Computed values

- Ba3LaRu2O9 (barium lanthanum ruthenium oxide) [#194]: r²SCAN shifted to the HSE06 gap long-wavelength index of refraction 2.37, ε_∞ 5.62, optical constant n at 589 nm 2.33, Δn (long-wavelength limit) 0.257, Δn at 589 nm 0.629, optical absorption edge at 1 μm⁻¹ (direct transitions only) 1.77 eV
- intermetallic Ti2Co2Ga [#71]: DFT-r2SCAN 4p orbital population per Ga atom (occupied states) 2.7, centre of gravity of the occupied Ga 4p states with respect to the Fermi energy -3.41 eV
- intermetallic Sc2HfZn3 [#164]: DFT-r2SCAN absolute value of the spin moment μ_S at the Hf site (SOC included) 0.19 μ_B
- Ca2CuF6 (calcium copper fluoride) [#136]: DFT-r2SCAN ab-plane effective electron mass 10 m_e
- Ti4Ni2P3 (titanium nickel phosphide) [#38]: DFT-r2SCAN 3d orbital population per Ti atom (occupied states) 3.1, centre of gravity of the occupied Ti 3d states with respect to the Fermi energy -2.20 eV, 3d orbital population per Ni atom (occupied states) 8.9, centre of gravity of the occupied Ni 3d states with respect to the Fermi energy -2.58 eV, 3p orbital population per P atom (occupied states) 3.9, centre of gravity of the occupied P 3p states with respect to the Fermi energy -4.91 eV
- Cs2NbI4Br2 [I4/mmm]: r²SCAN+rVV10 E_form -1.31 eV per atom
- intermetallic AgAu3ZnGa [#11]: DFT-r2SCAN interband ε_2 at 0.5 eV 123, interband ε_2 at 0.75 eV 77, interband ε_2 at 1 eV 48, interband ε_2 at 1.25 eV 35, interband ε_2 at 1.5 eV 24, interband ε_2 at 2 eV 15
- La3ZrO (lanthanum zirconium oxide) [#221]: r²SCAN+rVV10 (remark: metallic, and in good metals electrons carry most of the heat) κ_e at 300 K (Wiedemann–Franz, r2SCAN) 13 W m-1 K-1, ratio of bulk modulus to shear modulus 2.17, speed of sound (longitudinal) 3.99 km s⁻¹, transverse speed of sound 2.13 km s⁻¹, average sound velocity 2.38 km s⁻¹, Debye temperature 239 K, glass limit of κ_lat 0.52 W m-1 K-1
- SrAgBi2 [P4/nmm]: r²SCAN+rVV10 nearest-neighbour bond length d(Ag–Bi) 2.92 angstrom, NN Bi–Bi separation 3.31 angstrom, nearest-neighbour bond length d(Sr–Bi) 3.41 angstrom
- SrEuZrTiO6 [#216]: DFT-r2SCAN optical dielectric constant (real part, 633 nm) 4.7, imaginary permittivity ε″ at 633 nm 0.00
- As2Se3 [#163]: r²SCAN+rVV10 average Bader volume of As 17.4 Å3, average Bader volume of Se 28.8 Å3
- MnSiF6 [#148]: r²SCAN + spin-orbit coupling magnetocrystalline anisotropy constant -0.14 MJ/m³, magnetocrystalline anisotropy (MCA) -0.085 meV per magnetic atom
- ScIrGa2 [Cmcm]: DFT-r2SCAN average partial charge on scandium by Bader partitioning 1.64 e, average partial charge on iridium by Bader partitioning -1.76 e, average partial charge on gallium by Bader partitioning 0.06 e
- MnIn2TeO8 [Cmmm]: r²SCAN+U second-order elastic constant C11 471 GPa, second-order elastic constant C12 31.6 GPa, second-order elastic constant C13 164 GPa, second-order elastic constant C22 263 GPa, second-order elastic constant C23 87.5 GPa, second-order elastic constant C33 391 GPa
- intermetallic Mg2Pt2Ga [#15]: DFT-r2SCAN Ga quadrupolar coupling magnitude 43.6 MHz, highest-frequency Ga NQR line 22.1 MHz
- MgCoSi3 (magnesium cobalt silicide) [#65]: DFT-r2SCAN reflectivity at 450 nm 43 %, reflectivity at 550 nm 44 %, reflectivity at 633 nm 48 %, reflectivity at 650 nm 50 %